{"compound": "grain-boundary Zr in bcc W, S3 (112)[1-10] symmetric tilt boundary", "system": "1 solute atom per 0.74 nm²", "method": "RPBE", "remark": "the same calculation in r2SCAN missed its lab check", "lowest segregation energy, referenced to a substitutional site in bulk W (negative values favour segregation) [eV]": -0.04}